{"formula": "NaCoSnO₄", "sg": "No. 174", "xc": "DFT-r2SCAN", "ρ_calc [g/cm³]": 5.98, "E_compound − E_competing phases [meV atom⁻¹]": 77}
{"formula": "CsK2CoF6", "sg": "P-1", "xc": "r2SCAN+U", "ρ_calc [g/cm³]": 3.69, "E_compound − E_competing phases [meV atom⁻¹]": 7}